Calculated properties

Task: estimate the PBEsol (partly with r²SCAN force constants) + T-matrix and Boltzmann transport result for Pd substituting for C in 4H-SiC in P6_3mc (4H, C(h) site, neutral defects at 1×10²⁰ cm⁻³, directionally averaged) (remark: the same calculation in r2SCAN missed its lab check; from a small supercell, whose images affect the defect strongly).
Answer: κ_lat at 300 K with the defects modeled as pure mass disorder 157 W/(m K) and lattice thermal conductivity at 300 K with defect scattering from force-constant changes only 183 W/(m K)

Task: estimate the r²SCAN + T-matrix and Boltzmann transport result for Au substituting for Ga in GaN (N_defect = 1e20 cm^-3, charge state -2, free-carrier scattering omitted) (remark: this method missed its lab check on dopants that give free carriers; the defect's scattering is probably a little low).
Answer: 300 K lattice thermal conductivity k⊥c 70.6 W/(m K) and lattice contribution to the thermal conductivity in the c direction at 300 K 70.1 W/(m K)

Q: What does PBEsol (partly with r²SCAN force constants) + T-matrix and Boltzmann transport give for Co substituting for Zn in ZnInGaO4 in R3m (ordered supercell, q = 0, 3 unpaired spins, defect density 1e20 cm⁻³) (remark: the same calculation in r2SCAN missed its lab check; leaves out scattering by the defect's spin or reorientation; the real, disordered material conducts heat much less well; sensitive to a small gap between the defect's levels)?
A: The 300 K lattice thermal conductivity k⊥c is 25.3 W/(m K) and the lattice contribution to the thermal conductivity in the c direction at 300 K is 16.6 W/(m K).

Task: estimate the HSE06 (partly with r²SCAN force constants) + T-matrix and Boltzmann transport result for interstitial Cl in cubic BAs in F-43m (charge +1, no free-carrier scattering, 1e20 defects/cm³) (remark: the same calculation in r2SCAN missed its lab check on dopants that give free carriers; from a small supercell, whose images affect the defect strongly; rough, as an atom is too loosely held to be harmonic).
Answer: κ_lat at 300 K with boundary scattering (L = 20 nm) 18.3 W/(m K), κ_lat at 300 K with boundary scattering (L = 100 nm) 46.6 W/(m K) and κ_lat at 300 K with boundary scattering (L = 1000 nm) 90.2 W/(m K)

Task: estimate the HSE06 (partly with r²SCAN force constants) + T-matrix and Boltzmann transport result for Ir substituting for Ge in zinc-blende Ge0.5Si0.5 in F-43m (ordered cell, neutral defect with 1 unpaired spin) (remark: the same calculation in r2SCAN missed its lab check; leaves out scattering by the defect's spin or reorientation; rough, as it's largely extrapolated to long waves; from a small supercell, whose images affect the defect strongly; the real, disordered material conducts heat much less well).
Answer: κph (T = 300 K, n_def = 1 × 10²¹ cm⁻³) 8.39 W/(m K)

Task: estimate the PBEsol (partly with r²SCAN force constants) + T-matrix and Boltzmann transport result for P substituting for O in monoclinic HfO2 (3-fold O site, q = -1, P relaxed off-site, no phonon-carrier scattering, isotropic average) (remark: the same calculation in r2SCAN missed its lab check on dopants that give free carriers; the defect's scattering is probably a little low; the host's anharmonic force constants fit less well than usual).
Answer: phonon thermal conductivity at 300 K and a defect density of 1 × 10¹⁷ cm⁻³ 13.1 W/(m K), kL (300 K, defect conc. 1e18 cm⁻³) 13.1 W/(m K), lattice thermal conductivity at 300 K for a defect concentration of 1 × 10¹⁹ cm⁻³ 12.7 W/(m K), κ_latt(300 K) at a defect concentration of 1×10²⁰ cm⁻³ 10.1 W/(m K) and κph (T = 300 K, n_def = 1 × 10²¹ cm⁻³) 5.15 W/(m K)

Task: estimate the HSE06 (partly with r²SCAN force constants) + T-matrix and Boltzmann transport result for Nb substituting for Ga in GaAs (charge state +1, 1 unpaired electron, free-carrier scattering neglected) (remark: the same calculation in r2SCAN missed its lab check on dopants that give free carriers; the defect's scattering is probably a little low; leaves out scattering by the defect's spin or reorientation; from a small supercell, whose images affect the defect strongly).
Answer: phonon thermal conductivity at 300 K and a defect density of 1 × 10¹⁷ cm⁻³ 46.1 W/(m K), kL (300 K, defect conc. 1e18 cm⁻³) 45.7 W/(m K), lattice thermal conductivity at 300 K for a defect concentration of 1 × 10¹⁹ cm⁻³ 41.9 W/(m K), κ_latt(300 K) at a defect concentration of 1×10²⁰ cm⁻³ 27.4 W/(m K) and κph (T = 300 K, n_def = 1 × 10²¹ cm⁻³) 11.1 W/(m K)

Q: What does HSE06 (partly with r²SCAN force constants) + T-matrix and Boltzmann transport give for Cl substituting for O in rutile SnO2 (q = +1, defect density 1×10²⁰ cm⁻³, without phonon-carrier scattering, orientational average) (remark: the same calculation in r2SCAN missed its lab check on dopants that give free carriers; the defect's scattering is probably a little low; rough, as an atom is too loosely held to be harmonic)?
A: The κ_lat at 300 K with boundary scattering (L = 20 nm) is 10.9 W/(m K), the κ_lat at 300 K with boundary scattering (L = 100 nm) is 19.9 W/(m K) and the κ_lat at 300 K with boundary scattering (L = 1000 nm) is 30.8 W/(m K).

Q: What does HSE06 (partly with r²SCAN force constants) + T-matrix and Boltzmann transport give for Bi substituting for Si in beta-Si3N4 in P6_3/m (charge state -1, off-site Bi (interstitial–vacancy-like), free-carrier scattering neglected, defect concentration 1×10²⁰ cm⁻³, directionally averaged) (remark: the same calculation in r2SCAN missed its lab check on dopants that give free carriers; this method makes the pure crystal's conductivity far too high)?
A: The κ_lat at 300 K with the defects modeled as pure mass disorder is 64.9 W/(m K).